Calculated properties

formula	system	method	remark	lowest segregation energy E_seg,min with respect to the most stable solute site in bulk Rh (negative if bound) [eV]
Al at the Σ7 (321)[-111] symmetric tilt grain boundary in fcc Rh	1.23 solute atoms per nm²	r²SCAN	this method missed its lab check	-0.12